compound & case & method & remark & atomic s spin population ρ$_{s}$ in the PAW sphere [electrons] & p-electron spin moment of the atom within its PAW sphere [electrons] & d contribution to the atomic spin moment inside the PAW sphere [electrons] \\
\hline
amorphous InGaZnO4 (cooled at 3 K/ps) & In atom (neighbours O at 2.05, 2.14, 2.15, 2.15 and 2.31 Å; nearest metal Zn at 2.97 Å; 2.11 Å from the defect) with the most spin in its sphere at an O vacancy with one H 2.5 Å away (charge 0; as H on metal; the missing O was bonded to 3 In; the metals nearest to the vacant site are In at 2.1 Å, In at 2.1 Å, In at 2.2 Å, Zn at 2.9 Å and Ga at 3.5 Å) & r²SCAN & a learned potential made the glass; it may ionize in a larger cell; this form is never the stable one in HSE06 & 0.038 & 0.034 & 0.011 \\